| compound | symmetry | method | remark | alloy formation enthalpy from the I4mm parent compounds WMo₂Co₂ and WMo₂Ru₂ [meV atom⁻¹] |
|---|---|---|---|---|
| RuCoMo₂W | Fmm2 | r²SCAN+rVV10 | doubtful: the cell and its end members may not have kept one structure | 27.74 |